Relaxed structures from a DFT study of an extra S atom in amorphous W2N

They can include metastable forms, forms that only their symmetry keeps from distorting, and reference structures, such as a clean host or a free molecule. Many lattices were held, and may come from another functional. Learned potentials proposed many of the starting structures, and made any amorphous part.

A cell of the glass after its guest was taken out (36 N and 72 W atoms), relaxed in r2SCAN:
108
Lattice="11.2979 0.0015 0.185 0.0006 11.2636 0.0506 0.1836 0.0491 11.0177" pbc="T T T"
N 3.542 10.026 0.126
W 10.592 4.248 0.639
N 7.167 7.898 0.609
W 6.787 9.903 0.62
N 7.265 0.628 0.659
N 2.006 7.956 0.716
N 7.205 3.155 0.798
W 11.167 1.104 0.887
W 3.469 5.436 0.903
N 1.31 5.159 1.032
W 8.589 6.516 1.164
W 0.258 6.96 1.156
W 1.55 9.897 1.191
W 1.644 3.113 1.274
W 5.899 4.57 1.538
W 5.659 1.587 1.563
W 5.611 7.449 1.776
N 8.602 9.856 1.752
W 4.379 9.979 2.007
N 11.317 10.605 2.311
W 8.21 0.476 2.406
W 8.372 4.004 2.353
N 0.826 1.741 2.53
W 2.985 0.965 2.612
W 2.882 7.793 2.592
W 10.239 8.848 2.659
W 3.83 3.364 2.877
N 9.202 2.132 3.012
W 1.738 5.326 3.138
N 8.678 7.538 3.167
W 10.177 5.955 3.306
N 6.702 1.631 3.384
W 10.61 0.602 3.548
W 10.666 3.418 3.58
W 4.515 5.787 3.619
W 7.203 6.209 3.617
W 7.676 9.332 3.676
W 5.529 0.075 3.914
W 0.78 7.935 4.222
W 1.536 2.586 4.388
W 6.101 3.364 4.385
N 8.788 11.078 4.44
N 2.293 0.62 4.474
W 5.193 8.371 4.466
W 2.894 9.888 4.5
W 8.25 1.874 4.788
N 6.419 9.956 5.211
W 8.513 4.59 5.271
W 9.512 7.449 5.275
N 0.951 9.73 5.305
W 3.295 4.343 5.428
W 0.354 5.229 5.38
W 2.924 6.972 5.418
W 3.78 1.637 5.535
W 10.165 9.973 5.473
W 1.011 0.493 6.067
W 5.728 5.943 6.076
N 7.73 6.598 6.088
W 10.587 2.717 6.193
N 6.734 4.117 6.298
W 4.675 10.452 6.395
N 8.898 1.462 6.628
W 7.277 8.56 6.556
N 8.794 9.968 7.048
N 9.437 4.237 7.126
W 1.876 9.107 7.065
N 4.796 1.177 7.299
W 5.173 3.342 7.26
W 1.812 3.381 7.325
N 2.8 7.304 7.425
W 10.13 0.252 7.586
W 9.196 6.23 7.634
W 0.79 6.576 7.551
W 4.783 7.883 7.605
W 7.994 2.92 7.662
N 5.968 9.637 7.781
W 3.46 5.432 7.972
W 2.871 0.605 8.134
W 10.184 8.686 8.084
N 0.742 0.831 8.164
W 10.534 3.998 8.85
N 7.554 5.779 8.763
W 7.767 10.091 8.848
N 2.328 9.909 8.852
N 6.495 3.47 8.951
N 7.833 1.297 9.061
W 5.786 1.435 9.085
W 4.49 10.027 9.172
W 5.646 5.471 9.346
N 9.86 10.415 9.384
N 5.678 7.488 9.472
W 1.159 2.268 9.614
W 7.795 7.668 9.662
W 0.586 10.67 9.708
W 3.634 3.253 9.779
W 1.583 5.12 9.917
W 1.347 8.235 9.858
N 3.18 6.398 9.967
N 6.163 10.797 9.981
W 10.431 6.564 10.05
W 8.127 4.625 10.365
N 10.526 2.487 10.497
W 8.616 2.028 10.698
N 4.897 1.811 10.773
W 4.097 8.022 10.757
N 4.941 4.406 10.855
W 3.146 0.785 10.969
W 9.929 9.083 10.958

A cell of the glass with one added S atom (36 N, 1 S and 72 W atoms), relaxed in r2SCAN:
109
Lattice="11.2979 0.0015 0.185 0.0006 11.2636 0.0506 0.1836 0.0491 11.0177" pbc="T T T"
W 3.217 0.736 0.2
N 3.533 10.021 0.159
N 7.243 0.639 0.538
N 7.134 7.845 0.578
W 6.735 9.829 0.552
N 7.157 3.17 0.729
W 10.597 4.302 0.708
N 1.955 8.088 0.677
W 3.422 5.391 0.939
W 10.762 1.344 1.146
N 1.251 5.19 1.061
W 8.541 6.473 1.115
W 0.255 7.056 1.133
W 1.454 9.948 1.227
W 5.706 1.574 1.547
W 1.631 3.154 1.489
W 5.88 4.585 1.523
N 8.407 9.836 1.743
W 5.571 7.382 1.754
W 4.459 9.931 2.018
N 10.909 10.704 2.064
W 8.345 3.971 2.295
W 8.045 0.469 2.355
W 2.903 7.757 2.548
N 0.783 1.662 2.619
W 10.119 8.886 2.568
N 9.269 2.011 2.665
W 3.054 0.846 2.78
W 3.836 3.332 2.922
N 8.632 7.528 3.087
W 1.685 5.343 3.181
W 10.145 5.929 3.289
N 6.714 1.633 3.463
W 10.629 3.294 3.48
W 7.213 6.168 3.618
W 7.535 9.326 3.627
W 0.521 11.027 3.589
W 4.496 5.76 3.666
W 5.436 0.15 3.933
W 0.718 7.996 4.097
N 8.738 11.017 4.293
W 6.101 3.329 4.412
W 1.464 2.613 4.487
W 5.12 8.354 4.463
W 2.804 9.815 4.477
W 8.447 1.881 4.62
N 2.134 0.628 4.717
W 8.59 4.547 5.198
W 9.432 7.493 5.175
N 6.354 9.954 5.186
W 0.278 5.147 5.333
W 2.815 6.964 5.385
N 0.809 9.762 5.36
W 10.012 10.023 5.407
W 3.239 4.311 5.463
W 3.743 1.636 5.581
N 7.659 6.567 5.909
W 5.674 5.918 6.079
W 10.556 2.629 6.241
N 6.738 4.135 6.257
W 0.787 0.485 6.407
W 4.652 10.442 6.378
N 8.777 1.424 6.48
W 7.203 8.516 6.477
N 8.736 9.93 7.034
N 9.432 4.237 7.119
W 2.014 9.234 7.07
N 5.015 1.181 7.2
W 5.13 3.365 7.234
N 2.725 7.331 7.417
W 7.967 2.94 7.513
W 1.646 3.302 7.465
W 9.157 6.229 7.519
W 0.747 6.587 7.503
W 4.701 7.836 7.561
N 5.882 9.545 7.739
W 9.529 0.245 7.926
W 3.38 5.41 7.961
W 10.171 8.619 8.028
W 3.185 0.764 8.154
N 1.226 1.273 8.176
N 7.512 5.748 8.64
N 7.843 1.302 8.82
W 10.555 3.973 8.812
W 7.611 9.898 8.809
N 6.495 3.447 8.906
N 2.439 9.958 8.881
W 5.822 1.449 9.061
W 0.527 10.637 9.148
W 4.486 10.003 9.195
W 5.612 5.444 9.266
N 5.613 7.427 9.445
W 7.735 7.575 9.63
W 1.281 8.198 9.722
W 3.614 3.235 9.793
W 1.534 5.131 9.944
N 6.154 10.803 9.926
W 1.233 2.198 9.96
N 3.096 6.416 9.991
W 10.385 6.46 9.954
W 8.054 4.625 10.298
S 9.872 11.251 10.4
N 10.525 2.703 10.492
W 8.589 2.083 10.578
N 4.962 1.907 10.766
N 4.924 4.47 10.824
W 4.043 8.001 10.777
W 9.977 8.925 10.83
N 1.314 0.375 10.936

A cell of the glass with one added S atom (36 N, 1 S and 72 W atoms), relaxed in r2SCAN:
109
Lattice="11.3429 0.0958 0.1849 0.0939 11.2047 -0.1757 0.1806 -0.1729 11.2109" pbc="T T T"
W 5.358 9.261 0.117
N 9.134 7.588 0.159
W 10.553 6.123 0.308
W 7.631 6.241 0.437
W 10.289 3.028 0.537
W 0.773 8.812 0.497
W 11.026 0.353 0.57
W 1.773 2.015 0.599
W 2.115 6.36 0.64
W 3.587 4.001 0.86
W 4.942 6.582 0.887
N 10.41 9.672 1.107
N 7.231 9.456 1.282
N 8.868 0.483 1.408
W 4.648 1.079 1.531
N 3.962 10.432 1.544
W 7.543 2.031 1.646
W 0.934 4.361 1.884
W 8.848 8.357 1.947
W 3.301 8.508 1.949
N 1.505 7.811 2.097
N 9.321 2.96 2.323
W 9.201 5.075 2.298
W 2.068 11.123 2.293
W 6.082 4.505 2.65
W 6.372 8.182 2.726
W 7.556 10.883 2.73
W 10.489 10.64 2.827
N 5.244 6.386 2.933
W 11.217 6.935 2.859
W 11.361 2.265 3.086
W 2.987 2.622 3.053
W 3.308 5.468 3.072
N 10.073 8.488 3.539
N 1.206 5.644 3.588
N 0.718 10.14 3.599
W 4.694 10.238 3.601
W 5.643 1.666 3.785
N 7.777 5.206 3.759
N 1.704 1.331 3.949
W 8.183 3.143 4.087
N 9.089 10.983 4.207
N 6.39 11.161 4.313
W 8.882 6.898 4.364
N 6.186 3.488 4.467
N 2.737 4.052 4.532
W 4.217 7.429 4.591
W 2.109 9.46 4.639
W 10.899 4.929 4.662
N 5.727 8.754 4.651
N 10.379 2.976 4.761
N 2.366 7.624 5.247
W 3.117 0.531 5.335
W 1.095 2.852 5.353
W 9.098 9.303 5.393
W 9.863 1.21 5.526
W 4.433 3.639 5.463
W 6.757 5.167 5.534
W 2.222 5.647 5.726
N 8.068 2.047 5.769
N 10.072 7.485 5.855
W 6.696 7.711 6.101
W 5.812 10.512 6.22
N 2.987 2.387 6.33
N 0.267 1.315 6.363
N 7.814 10.408 6.424
N 9.988 5.028 6.474
N 10.481 10.313 6.737
W 8.614 3.589 6.944
W 1.115 10.773 6.875
W 4.593 6.002 7.004
W 4.722 1.603 7.188
N 1.03 6.69 7.237
W 2.519 8.174 7.235
W 8.852 6.573 7.301
W 11.016 8.399 7.284
W 0.263 4.705 7.393
W 7.67 1.035 7.513
W 2.952 3.645 7.914
W 10.559 2.155 8.114
W 6.128 3.73 8.136
W 7.824 9.329 8.143
W 3.414 10.764 8.132
N 7.84 4.989 8.189
W 5.126 8.679 8.185
N 1 3.07 8.432
W 10.082 10.845 8.784
N 4.631 6.864 8.883
W 6.664 6.407 8.993
W 5.84 0.154 9.249
W 1.13 6.831 9.303
W 1.123 9.587 9.287
W 1.433 1.245 9.36
W 9.799 7.823 9.486
N 6.422 9.524 9.589
W 8.863 4.556 9.805
W 4.087 5.169 9.765
W 8.29 1.997 9.871
W 4.008 2.236 9.873
N 8.955 9.585 9.94
N 10.257 1.379 10.172
W 1.428 4.123 10.204
W 3.342 7.962 10.157
N 10.76 4.275 10.379
N 6.485 7.345 10.814
W 3.024 10.632 10.837
S 6.163 1.66 10.973
W 6.306 3.96 11.028
W 7.767 10.709 11.026

A cell of the glass after its guest was taken out (36 N and 72 W atoms), relaxed in r2SCAN:
108
Lattice="11.3429 0.0958 0.1849 0.0939 11.2047 -0.1757 0.1806 -0.1729 11.2109" pbc="T T T"
W 5.356 9.303 0.1
N 9.076 7.552 0.16
W 10.53 6.118 0.314
W 10.294 2.998 0.534
W 7.605 6.148 0.451
W 0.796 8.812 0.494
W 11.064 0.326 0.552
W 1.766 2.021 0.614
W 2.124 6.361 0.632
W 3.593 3.977 0.845
W 4.948 6.542 0.855
N 10.418 9.647 1.092
W 4.75 1.223 1.323
N 7.2 9.474 1.31
N 8.918 0.483 1.455
W 7.58 2.066 1.537
N 4.049 10.495 1.493
W 0.944 4.36 1.873
W 8.822 8.345 1.942
W 3.333 8.539 1.917
N 1.544 7.811 2.102
N 9.313 2.942 2.329
W 9.195 5.052 2.309
W 2.12 11.141 2.271
W 6.076 4.449 2.611
W 6.346 8.16 2.746
W 7.608 10.891 2.734
W 11.234 6.954 2.831
W 10.493 10.63 2.798
N 5.255 6.344 2.926
W 11.365 2.265 3.081
W 3.056 2.619 3.058
W 3.317 5.455 3.067
N 10.072 8.481 3.524
N 1.206 5.638 3.578
N 0.746 10.162 3.563
W 4.676 10.224 3.612
W 5.645 1.679 3.739
N 7.781 5.194 3.768
N 1.724 1.348 3.93
W 8.175 3.118 4.1
N 9.11 10.969 4.217
N 6.38 11.175 4.275
W 8.89 6.9 4.352
N 6.183 3.471 4.478
N 2.736 4.043 4.522
W 10.897 4.936 4.648
W 4.214 7.417 4.58
W 2.119 9.47 4.623
N 5.715 8.755 4.662
N 10.373 2.987 4.75
N 2.364 7.633 5.231
W 3.123 0.552 5.329
W 1.092 2.864 5.342
W 9.06 9.313 5.407
W 9.847 1.214 5.512
W 4.43 3.65 5.472
W 6.767 5.179 5.514
W 2.22 5.649 5.711
N 8.059 2.042 5.79
N 10.04 7.507 5.871
W 6.682 7.706 6.117
W 5.809 10.53 6.232
N 0.25 1.326 6.348
N 2.987 2.392 6.327
N 9.978 5.039 6.47
N 7.809 10.465 6.453
N 10.476 10.292 6.743
W 8.595 3.603 6.939
W 1.109 10.793 6.867
W 4.581 6.027 7.009
W 4.713 1.59 7.199
N 1.036 6.685 7.229
W 2.518 8.162 7.225
W 8.829 6.567 7.314
W 11.018 8.395 7.29
W 0.25 4.702 7.385
W 7.652 1.08 7.558
W 2.946 3.665 7.904
W 10.54 2.146 8.101
W 7.797 9.358 8.143
W 3.429 10.765 8.107
N 7.809 4.962 8.217
W 6.135 3.646 8.255
W 5.154 8.74 8.293
N 0.991 3.067 8.419
W 10.083 10.828 8.795
N 4.626 6.874 8.887
W 6.65 6.398 9.011
W 1.417 1.233 9.347
W 1.122 6.81 9.3
W 1.151 9.572 9.284
W 5.859 0.385 9.425
W 9.775 7.807 9.481
N 6.443 9.682 9.63
W 8.82 4.503 9.832
W 4.069 5.16 9.755
W 3.933 2.204 9.897
N 8.955 9.573 9.918
W 8.25 1.911 9.993
N 10.279 1.392 10.149
W 1.395 4.137 10.191
W 3.347 7.973 10.163
N 10.729 4.255 10.377
N 6.489 7.329 10.825
W 3.067 10.665 10.845
W 6.236 3.668 11.048
W 7.808 10.743 11.066

A cell of the glass with one added S atom (36 N, 1 S and 72 W atoms), relaxed in r2SCAN:
109
Lattice="11.3429 0.0958 0.1849 0.0939 11.2047 -0.1757 0.1806 -0.1729 11.2109" pbc="T T T"
N 9.049 7.503 0.058
W 5.337 9.233 0.18
W 10.542 6.116 0.289
W 11.258 0.276 0.482
W 7.611 6.086 0.461
W 0.861 8.765 0.509
W 1.772 2.019 0.611
W 10.323 2.968 0.581
W 2.11 6.328 0.654
W 3.57 4.003 0.815
W 4.982 6.5 0.838
W 4.616 1.222 0.894
N 10.48 9.615 1.081
N 7.298 9.368 1.293
S 9.126 0.686 1.421
W 7.512 2.51 1.373
N 4.135 10.436 1.577
N 6.412 0.818 1.8
W 0.952 4.331 1.89
W 8.915 8.27 1.897
W 3.367 8.46 1.993
N 1.559 7.774 2.12
N 9.281 3.149 2.317
W 9.226 5.167 2.327
W 2.187 11.057 2.25
W 6.108 4.565 2.722
W 6.495 8.199 2.833
W 7.614 10.706 2.837
N 5.205 6.435 2.899
W 11.268 6.908 2.866
W 10.595 10.504 2.863
W 0.16 2.114 2.961
W 3.161 2.568 3.01
W 3.331 5.442 3.071
N 10.149 8.452 3.52
W 5.717 1.699 3.55
N 1.241 5.624 3.63
N 0.874 10.078 3.617
W 4.67 10.145 3.677
N 7.8 5.234 3.804
N 1.807 1.307 3.904
W 8.251 3.158 4.126
N 9.135 10.933 4.21
W 8.916 6.923 4.396
N 6.255 0.017 4.46
N 6.249 3.395 4.455
N 2.779 4.001 4.473
W 4.244 7.393 4.623
N 10.415 2.935 4.717
W 10.926 4.892 4.668
N 5.742 8.749 4.741
W 2.214 9.447 4.743
W 3.166 0.556 5.307
W 1.137 2.84 5.332
N 2.401 7.59 5.329
W 4.483 3.644 5.425
W 9.073 9.319 5.428
W 9.9 1.169 5.536
W 6.785 5.156 5.543
W 2.209 5.606 5.696
N 8.132 2.078 5.779
N 10.047 7.555 5.924
W 6.717 7.683 6.162
N 0.321 1.31 6.333
N 3.046 2.404 6.289
W 5.819 10.545 6.251
N 9.952 5.107 6.442
N 7.836 10.459 6.461
N 10.505 10.292 6.701
W 1.141 10.786 6.871
W 8.659 3.634 6.972
W 4.599 5.944 6.994
W 4.723 1.596 7.202
N 1.022 6.628 7.237
W 11.126 8.401 7.296
W 0.195 4.674 7.386
W 8.848 6.652 7.401
W 2.659 8.004 7.362
W 7.714 1.08 7.492
W 2.916 3.669 7.849
W 3.487 10.563 7.891
W 10.57 2.158 8.052
W 6.145 3.662 8.165
N 7.815 5.025 8.223
W 7.788 9.397 8.16
N 1.003 3.048 8.419
W 5.262 8.819 8.447
N 4.327 7.013 8.702
W 10.105 10.818 8.759
W 6.544 6.377 9.018
W 1.406 1.192 9.341
W 1.106 6.784 9.328
W 1.216 9.546 9.273
W 5.874 0.526 9.375
W 9.837 7.973 9.488
W 4.017 5.185 9.7
N 6.461 9.82 9.724
W 3.884 2.246 9.828
W 8.805 4.468 9.836
W 8.286 1.902 9.886
N 8.922 9.712 9.96
N 10.335 1.392 10.083
W 1.387 4.102 10.191
W 3.381 7.935 10.268
N 10.71 4.223 10.391
N 6.503 7.288 10.814
W 3.157 10.656 10.771
W 6.147 3.711 10.913
W 7.596 10.857 11.135

A cell of the glass after its guest was taken out (36 N and 72 W atoms), relaxed in r2SCAN:
108
Lattice="11.3429 0.0958 0.1849 0.0939 11.2047 -0.1757 0.1806 -0.1729 11.2109" pbc="T T T"
N 9.068 7.525 0.124
W 5.346 9.252 0.193
W 10.546 6.128 0.322
W 11.175 0.347 0.433
W 10.336 2.998 0.542
W 7.649 6.077 0.476
W 0.797 8.835 0.524
W 1.794 2.023 0.61
W 2.101 6.351 0.668
W 3.591 3.997 0.819
W 4.984 6.508 0.846
W 4.714 1.224 0.85
N 10.416 9.813 1.068
W 7.529 2.514 1.334
N 7.267 9.413 1.325
N 4.138 10.455 1.568
N 6.516 0.832 1.789
W 0.966 4.322 1.88
W 8.915 8.342 1.928
W 3.347 8.496 1.978
N 1.537 7.804 2.105
N 9.326 2.938 2.309
W 9.23 5.052 2.324
W 2.162 11.098 2.256
W 6.151 4.545 2.69
N 5.239 6.415 2.91
W 11.254 6.927 2.861
W 6.478 8.204 2.856
W 10.565 10.603 2.866
W 7.598 10.725 2.871
W 11.348 2.146 3.006
W 3.157 2.559 3.013
W 3.345 5.459 3.062
W 5.7 1.715 3.522
N 10.135 8.456 3.539
N 1.243 5.628 3.607
N 0.839 10.098 3.579
W 4.659 10.17 3.678
N 7.826 5.195 3.811
N 1.789 1.327 3.901
W 8.244 3.101 4.113
N 9.123 10.931 4.226
W 8.908 6.898 4.381
N 6.233 0.062 4.489
N 6.247 3.387 4.451
N 2.793 4.008 4.455
W 4.205 7.426 4.61
N 10.451 2.927 4.703
W 10.939 4.893 4.654
W 2.169 9.451 4.733
N 5.719 8.767 4.759
W 3.137 0.536 5.324
W 1.152 2.837 5.268
N 2.369 7.588 5.319
W 4.482 3.637 5.434
W 9.049 9.306 5.434
W 9.902 1.173 5.509
W 6.801 5.117 5.538
W 2.194 5.602 5.681
N 8.12 2.042 5.795
N 10.024 7.543 5.917
W 6.693 7.666 6.159
N 0.331 1.306 6.303
N 3.025 2.401 6.292
W 5.812 10.519 6.265
N 9.951 5.095 6.421
N 7.828 10.471 6.474
N 10.499 10.27 6.721
W 1.126 10.785 6.872
W 8.664 3.607 6.955
W 4.616 5.963 6.998
W 4.691 1.585 7.224
N 1.023 6.636 7.249
W 11.091 8.381 7.312
W 0.198 4.692 7.371
W 8.834 6.606 7.381
W 2.653 8.007 7.352
W 7.704 1.067 7.534
W 2.923 3.681 7.845
W 3.488 10.563 7.928
W 10.584 2.144 8.017
W 6.156 3.639 8.186
N 7.807 4.987 8.223
W 7.785 9.372 8.155
N 0.999 3.076 8.393
W 5.266 8.813 8.473
N 4.345 7.013 8.729
W 10.094 10.807 8.785
W 6.563 6.366 9.041
W 1.383 1.224 9.332
W 1.107 6.801 9.342
W 1.201 9.55 9.284
W 5.893 0.475 9.435
W 9.8 7.886 9.482
W 4.019 5.205 9.716
W 3.886 2.257 9.82
W 8.826 4.481 9.843
N 6.513 9.795 9.759
N 10.463 1.413 10.049
W 8.369 1.834 10
N 8.947 9.634 9.961
W 1.4 4.131 10.179
W 3.359 7.972 10.276
N 10.736 4.268 10.37
N 6.513 7.29 10.843
W 3.131 10.678 10.779
W 6.148 3.701 10.901
W 7.746 10.815 11.13
